With HISS, we obtain for NbPtSe3Te [P3m1] a near-Fermi-level density of states (DOS, window half-width ≈ 0.4 eV) of 0.280 states/eV per atom. Calculations on HfZrNi4Si4 [Cmme] (2 + 2 superlattice) with DFT-PBEsol yield a near-Fermi-level density of states (DOS, window half-width ≈ 0.4 eV) of 0.574 states/eV per atom. With SevenNet-0 (machine-learned potential), we obtain for Co2Ni [Pnma] a V/N of 10.9 Å3/atom. With DFT (r2SCAN), we obtain for Zr2PtCo3Si2Ge2 [Pm] (2 + 2 superlattice) a ΔH_f of -0.64 eV atom⁻¹.